HISS predicts that the (100) facet of Lu2TlF7 in Cmmm, No. 65 (3.4 Å film) has a calculated min. direct gap of 7.348 eV.
HISS predicts that the (010) facet of Cd2HgSe2Te in Cm, No. 8 (4.4 Å film) has a calculated min. direct gap of 2.761 eV.
DFT (PBEsol) gives the (110) facet of RbAlS2 in Ama2, No. 40 (13.1 Å film) a calculated min. direct gap of 2.701 eV.
hybrid DFT (HSE06) gives the (010) surface of LaY3S6 in P21/m (4.0 Å film) a calculated min. direct gap of 3.709 eV.
WC predicts that the (110) facet of AlVO4 in Cmcm, No. 63 (9.1 Å film) has a calculated min. direct gap of 1.238 eV.
DFT (r2SCAN) gives the (11-20) facet of MgPbS2 in R-3m, No. 166 (9.7 Å film) a calculated min. direct gap of 1.053 eV.
hybrid DFT (HSE06) predicts that the (010) facet of Rb2In2As2O in C2/m, No. 12 (10.7 Å film) has a calculated min. direct gap of 1.399 eV.
hybrid DFT (HSE06) predicts that the (100) facet of Ba4BiI5 in Immm, No. 71 (5.2 Å film) has a calculated min. direct gap of 2.018 eV.
hybrid DFT (HSE06) gives the (010) facet of K2PbSSe in P21/m, No. 11 (6.5 Å film) a calculated min. direct gap of 2.794 eV.
r2SCAN+D3(BJ)-ATM gives the (001) surface of CdHfF6 in Fm-3m (4.2 Å film) a calculated min. direct gap of 5.039 eV.
HISS gives a sheet of In2Ga4Te5Se in Cm (2 layers) a calculated min. direct gap of 2.191 eV and a direction-averaged hole mass mh (harmonic mean) of 0.542 mₑ.
optB88-vdW gives a freestanding sheet of WMo4S5Se5 in Cm, No. 8 (2 layers) a calculated min. direct gap of 1.419 eV.